double perovskite Ca2FeO6Os by r²SCAN+U → net magnetization 0.20 T, energy of the lowest non-ferromagnetic order relative to the ferromagnetic state 9 meV per magnetic atom
Cu3Ga3S8Zn2 [P-4], (110) face by DFT-r2SCAN → surface formation energy 0.55 J/m²
LaTiAg6 [Pm] by DFT-r2SCAN → volume per atom 19.9 Å^3/atom
HfO4W [P2_1/c], (011) face by DFT-r2SCAN → electron work function 4.83 eV
Fe7Ge [Im-3m], (310) surface by r²SCAN+rVV10 → surface formation energy 2.67 J/m²
perovskite calcium iridate, (010) face by DFT-r2SCAN → surface formation energy 1.42 J/m²
MnN3V5 [Cm], double counting: following, bands: r2scan, kelvin: 600 by r²SCAN+DMFT at 600 K → magnetic-ion contribution to the states at the poorer edge of the DMFT gap (0 if there is no gap or a wide band sets it) 0.00 %
Sc3MgPtP5 [R3m] by r²SCAN+rVV10 → volumetric mass density 4.61 g/cm^3, decomposition energy (negative if stable) 153 meV per atom, cohesion energy 5.03 eV per atom, density of states at the Fermi level 0.21 per eV per atom
Pd9Te8 [Fm-3m] by DFT-r2SCAN → formation energy -0.28 eV per atom
Ni2S4Zr [P4_122] by r²SCAN+rVV10 → magnetic moment 0.00 μ_B/atom
FeInO5Pt [P1] by r²SCAN+U → volumetric mass density 8.26 g/cm^3, decomposition energy (negative if stable) 81 meV per atom
iron monoboride [Cmcm], double counting: fixed, bands: r2scan, kelvin: 600 by r²SCAN+DMFT at 600 K with a fixed double counting, paramagnetic → DMFT bandgap E_g in the PM phase 0.0 eV, maximum persistent local magnetic moment along one axis in the paramagnetic state (DMFT) 0.66 μ_B, maximum instantaneous local moment along a single axis (DMFT) 1.78 μ_B; vs observed: FeB (Pnma): band gap 0 eV (a metal, no gap)